Calculated properties

* WInNaF$_{6}$ (space group P$\bar{3}$1c): HSE06 sizes of the largest moments within atomic spheres (W) 0.95 μB
* RhNi$_{3}$La$_{2}$As$_{4}$ (space group P$\bar{4}$m2): r2SCAN net moment 0.1 μB per atom